Simulation summary

According to DFT-PBEsol, monoclinic InGaAlP3 (space group #8) (under uniaxial strain of -0.5% in the [010] direction) has a hole mass (harmonic mean over directions) of 0.245 m_e, an energy relative to the unstrained cell of 0.206 meV/atom and a uniaxial stress, positive in tension of -0.574 GPa.
At the DFT (LDA) level, monoclinic GeZrO4 (space group #11) shows a hole mass (harmonic mean over directions) of 1.838 m_e.
At the GFN1-xTB (tight binding) level, 6H-SiC (ε_biax = +2% in the (10-10) plane, all other strains zero) shows a hole mass (harmonic mean over directions) of 0.989 m_e. In the lab, SiC (6H, P63mc) shows a hole mass of 1 m_e (p-type, Hall measurements).
At the SCAN level, monoclinic HfZrO4 (space group #7) (under uniaxial strain of +1.6% in the [010] direction) shows a hole mass (harmonic mean over directions) of 2.086 m_e.
At the PBE+D3(BJ) level, tetragonal KLiH2S2 (space group #115) (remark: doubtful) shows a hole mass (harmonic mean over directions) of 1.141 m_e.
According to DFT (LDA), trigonal Ga6PAs5 (space group #156) has a hole mass (harmonic mean over directions) of 0.094 m_e.
At the DFT-PBE level, tetragonal Hf2ZrO6 (space group #139) (under an applied pressure of 4 GPa) (remark: doubtful) shows a hole mass (harmonic mean over directions) of 0.716 m_e.
At the DFT-PBEsol level, rhombohedral InAlO3 (space group #155) (+0.5% isotropic strain within the (0001) plane) (remark: doubtful) shows a hole mass (harmonic mean over directions) of 1.761 m_e.
According to DFT-PBE, LiBiTi2O6 (space group R3) (+2% biaxial strain in the (0001) plane, other dimensions held) has a hole mass (harmonic mean over directions) of 2.562 m_e.
According to DFT (LDA), InAlSeTe (space group P3m1) has a hole mass (harmonic mean over directions) of 0.367 m_e.
At the mBJ level, Sc3In3AlN7 (space group Cm) (+3% biaxial strain in the (001) plane, other dimensions held) shows a hole mass (harmonic mean over directions) of 0.916 m_e.
According to DFT (LDA), orthorhombic BaPbZr2O6 (space group #25) (remark: doubtful) has a hole mass (harmonic mean over directions) of 1.721 m_e.